Calculated properties

The complex formed by lanthanum-site aluminum and lanthanum-site yttrium in hexagonal La<sub>2</sub>O<sub>3</sub> (space group P-3m1, no. 164) (charge -1, spin 1/2, about Cs symmetry, nucleus: La with 7 O at 2.34 to 2.74 Å, 6.64 Å from the atom with the most spin, mean of 2 alike) was studied in DD-PBE0 on HSE06 geometries (remark: the isotropic part lacks core polarization), where its isotropic ¹³⁹La hyperfine coupling a equals 14.8 MHz and its axial ¹³⁹La hyperfine coupling b (A∥ = a + 2b) equals -0.24 MHz.